Simulation summary

At the r²SCAN level, Be3Mn in Pm-3m shows a density of electronic states g(E) within roughly 0.2 eV on either side of the Fermi level of 0.321 states/eV per atom, a ⟨vF⟩ of 4.951 10⁵ m/s, a near-EF spin polarization of 16.14 % and a maximum site-projected spin moment of 1.674 μ_B.